With r2SCAN, we obtain for the (100) surface of Cu8Al [I4/mmm] (7.6 Å film) (remark: doubtful) a density of states within about 0.2 eV of the Fermi level of 0.282 states/eV per atom.

Calculations on Cu substituting for Zn (site 1 of 2) in HgZn2S3 [R3m] (1 in 8) with WC (remark: doubtful: the moment doesn't fit the electron count, so bands are partly filled on this k-mesh) yield a net spin moment of the cell of 0.555 μB and a largest spin moment on one atom of 0.144 μB.

With LDA, we obtain for AuNi3In [C2/m] a density of states within about 0.4 eV of the Fermi level of 1.042 states/eV per atom.

With HSE12s, we obtain for Cu$_4$YLaSi$_4$ [Cmmm] a calculated band gap of 0.00 eV.